Simulation summary

PET-OMAD-S+D3(BJ) (machine-learned potential) run on Al2SeS (R3m, No. 160) finished: polycrystalline shear modulus in the Voigt-Reuss-Hill approximation = 23.76 GPa, polycrystalline Young's modulus (Hill) = 59.05 GPa, stiffness matrix element C11 = 103.7 GPa, stiffness matrix element C12 = 32.28 GPa, stiffness matrix element C13 = 12.39 GPa, stiffness matrix element C33 = 50.75 GPa
PBE run on Nb2CP MAX phase finished: N(E) within ~0.2 eV of E_F = 0.322 states/eV per atom